DFT results

formula	functional	remark	P(CN = 3) for Zn [%]	P(CN = 4) for Zn [%]	P(CN = 5) for Zn [%]	P(CN = 6) for Zn [%]
amorphous In-Ga-Zn oxide (In:Ga:Zn = 3:1:2)	r2SCAN	a learned potential made the glass	1	77	20	2
amorphous ternary Ga-Zn-O oxide, Ga:Zn = 2:1 by atom count	r2SCAN	a learned potential made the glass	4	81	12	2
a-InGaZnO_x (In:Ga:Zn = 1:2:1)	r2SCAN	a learned potential made the glass	1	74	24	1